Simulation summary

gaseous NiMe2(cod)⁺, doublet, rearranged, cation of: (1,5-cyclooctadiene)dimethylnickel; ωB97X-D3(BJ); Hirshfeld charge on the Ni atom: 0.22 e; Hirshfeld spin population on the Ni atom: 0.91
gaseous Ni(dmae)2⁺, doublet, cation of: bis(2-dimethylaminoethoxo)nickel; ωB97X-D3(BJ); Hirshfeld charge on the Ni atom: 0.37 e; Hirshfeld charge on each 2-dimethylaminoethoxo ligand: 0.32 e; Hirshfeld spin population on the Ni atom: 0.70; Hirshfeld spin population on each 2-dimethylaminoethoxo ligand: 0.15